- TaAgGa (space group P4/nmm): GGA-PBEsol calculated band gap E_g 0.00 eV
- cubic zinc peroxide: AM05 lowest optical phonon frequency at Γ (imaginary shown as negative) 140.8 1/cm
- Hf2CrN3 (space group Immm), biaxially strained by -1.5% in the (001) plane: r2SCAN+rVV10 density of states within about 0.2 eV of the Fermi energy 0.239 states/eV per atom, spin polarization P close to the Fermi level -8.60 %, maximum local spin moment 2.644 Bohr magnetons
- Cd2AlPN4 (space group Pmn21): PET-OMat-S (machine-learned potential) volume 12.4 Å³ per atom
- InGa2Al3As6 (space group P3m1), +4.5% biaxial strain in the (0001) plane, other dimensions held: GFN1-xTB (tight binding) strain energy 35.48 meV atom⁻¹, mean in-plane stress (negative in compression) 5.042 GPa
- Al2PSb (space group R3m), at 1 GPa: revM06 calculated lowest direct band-gap energy E_dir 2.379 eV
- LaScCu2 (space group P4/mmm): BEEF-vdW volume 20.9 Å³ per atom
- Ag2Ga2S3Te (space group P3m1), at 1 GPa: MGGAC density of states within about 0.2 eV of the Fermi energy 0.288 states/eV per atom
- TaTiCo (space group Ima2): r²SCAN density of states within about 0.4 eV of the Fermi energy 1.123 states/eV per atom, maximum zone-centre vibrational frequency of the computational cell 300.6 1/cm, alloy formation enthalpy from the I4/mcm parent compounds Ta2Co and Ti2Co 23.26 meV atom⁻¹
- CdIr2Sn2 (space group P-3m1): r²SCAN density of states within about 0.2 eV of the Fermi energy 0.369 states/eV per atom
- Y3AgZn3Si2 (space group P-62m): r²SCAN crystallographic density D_x 5.965 g/cc, mean NN distance 2.740 angstrom, lattice parameter a 6.848 angstrom, c-axis length 4.297 angstrom, mean bond length between the Ag site and its 9 nearest neighbours 2.791 angstrom
- Cd2HfO4 (space group C2/m): HSE minimum distance from O to its nearest neighbors 2.064 angstrom